Calculated properties

r2SCAN predicts that rhombohedral Cu4Al3 in R-3 has an unscreened plasma frequency of 6.01 eV, an RMS Fermi velocity of 10.9 ×10⁵ m/s, a figure of merit ρ_0λ of 15.9 ×10⁻¹⁶ Ω m², a ħω_p,min of 5.85 eV, an ω_p,max of 6.09 eV and a ρλ along the most favorable axis of 15.7 ×10⁻¹⁶ Ω m². r2SCAN+rVV10 predicts that orthorhombic SrGaSb in Pnma has an unscreened plasma frequency of 0.97 eV, an RMS Fermi velocity of 4.55 ×10⁵ m/s, a figure of merit ρ_0λ of 260 ×10⁻¹⁶ Ω m², a ħω_p,min of 0.62 eV, an ω_p,max of 1.37 eV and a ρλ along the most favorable axis of 142 ×10⁻¹⁶ Ω m². r2SCAN gives tetragonal Sr2Pd3PtIn4 in P-4m2 an unscreened plasma frequency of 4.64 eV, an RMS Fermi velocity of 6.39 ×10⁵ m/s, a figure of merit ρ_0λ of 15.4 ×10⁻¹⁶ Ω m², a ħω_p,min of 3.30 eV, an ω_p,max of 5.18 eV and a ρλ along the most favorable axis of 12.1 ×10⁻¹⁶ Ω m². r2SCAN gives monoclinic Ni3PdSi4 in P21/m an unscreened plasma frequency of 4.99 eV, an RMS Fermi velocity of 6.73 ×10⁵ m/s, a figure of merit ρ_0λ of 13.7 ×10⁻¹⁶ Ω m², a ħω_p,min of 4.36 eV, an ω_p,max of 5.42 eV and a ρλ along the most favorable axis of 11.1 ×10⁻¹⁶ Ω m². r2SCAN gives tetragonal CrAg3Au12 in P4/mmm an unscreened plasma frequency of 6.46 eV, an RMS Fermi velocity of 9.73 ×10⁵ m/s, a figure of merit ρ_0λ of 12.2 ×10⁻¹⁶ Ω m², a ħω_p,min of 6.36 eV, an ω_p,max of 6.51 eV and a ρλ along the most favorable axis of 12.1 ×10⁻¹⁶ Ω m². r2SCAN+rVV10 predicts that rhombohedral Y8Te4SeS3 in R-3m has an unscreened plasma frequency of 2.25 eV, an RMS Fermi velocity of 4.02 ×10⁵ m/s, a figure of merit ρ_0λ of 43.0 ×10⁻¹⁶ Ω m², a ħω_p,min of 1.28 eV, an ω_p,max of 2.60 eV and a ρλ along the most favorable axis of 33.1 ×10⁻¹⁶ Ω m². r2SCAN gives monoclinic Ca3Ge2Si2 in C2/m an unscreened plasma frequency of 2.64 eV, an RMS Fermi velocity of 5.01 ×10⁵ m/s, a figure of merit ρ_0λ of 38.7 ×10⁻¹⁶ Ω m², a ħω_p,min of 1.73 eV, an ω_p,max of 3.20 eV and a ρλ along the most favorable axis of 30.9 ×10⁻¹⁶ Ω m². r2SCAN predicts that SrMgAgZn2 in Imm2 has an unscreened plasma frequency of 5.94 eV, an RMS Fermi velocity of 7.55 ×10⁵ m/s, a figure of merit ρ_0λ of 11.3 ×10⁻¹⁶ Ω m², a ħω_p,min of 5.54 eV, an ω_p,max of 6.19 eV and a ρλ along the most favorable axis of 9.99 ×10⁻¹⁶ Ω m². r2SCAN predicts that orthorhombic Ni3Cu13 in Amm2 has an unscreened plasma frequency of 5.84 eV, an RMS Fermi velocity of 5.71 ×10⁵ m/s, a figure of merit ρ_0λ of 8.60 ×10⁻¹⁶ Ω m², a ħω_p,min of 5.62 eV, an ω_p,max of 6.10 eV and a ρλ along the most favorable axis of 7.63 ×10⁻¹⁶ Ω m². r2SCAN predicts that Zn2In in Fd-3m has an unscreened plasma frequency of 10.81 eV, an RMS Fermi velocity of 15.3 ×10⁵ m/s and a figure of merit ρ_0λ of 6.65 ×10⁻¹⁶ Ω m². r2SCAN predicts that tetragonal YZn3Al in I4mm has an unscreened plasma frequency of 6.13 eV, an RMS Fermi velocity of 8.89 ×10⁵ m/s, a figure of merit ρ_0λ of 12.1 ×10⁻¹⁶ Ω m², a ħω_p,min of 5.88 eV, an ω_p,max of 6.61 eV and a ρλ along the most favorable axis of 10.3 ×10⁻¹⁶ Ω m². r2SCAN predicts that orthorhombic Zr3Nb in Cmcm has an unscreened plasma frequency of 3.23 eV, an RMS Fermi velocity of 2.81 ×10⁵ m/s, a figure of merit ρ_0λ of 14.4 ×10⁻¹⁶ Ω m², a ħω_p,min of 2.95 eV, an ω_p,max of 3.41 eV and a ρλ along the most favorable axis of 13.1 ×10⁻¹⁶ Ω m². r2SCAN predicts that YScInGa in F-43m has an unscreened plasma frequency of 3.92 eV, an RMS Fermi velocity of 5.42 ×10⁵ m/s and a figure of merit ρ_0λ of 20.2 ×10⁻¹⁶ Ω m². r2SCAN predicts that EuNi9Si2 in I41/amd has an unscreened plasma frequency of 2.68 eV, an RMS Fermi velocity of 1.69 ×10⁵ m/s, a figure of merit ρ_0λ of 14.8 ×10⁻¹⁶ Ω m², a ħω_p,min of 2.36 eV, an ω_p,max of 3.24 eV and a ρλ along the most favorable axis of 12.1 ×10⁻¹⁶ Ω m². r2SCAN gives tetragonal LaPdGa6 in P4/mmm an unscreened plasma frequency of 4.68 eV, an RMS Fermi velocity of 7.37 ×10⁵ m/s, a figure of merit ρ_0λ of 17.7 ×10⁻¹⁶ Ω m², a ħω_p,min of 3.44 eV, an ω_p,max of 5.19 eV and a ρλ along the most favorable axis of 14.6 ×10⁻¹⁶ Ω m². r2SCAN predicts that orthorhombic NbIr6Zn5 in Cmmm has an unscreened plasma frequency of 5.06 eV, an RMS Fermi velocity of 6.46 ×10⁵ m/s, a figure of merit ρ_0λ of 13.1 ×10⁻¹⁶ Ω m², a ħω_p,min of 4.61 eV, an ω_p,max of 5.61 eV and a ρλ along the most favorable axis of 11.1 ×10⁻¹⁶ Ω m².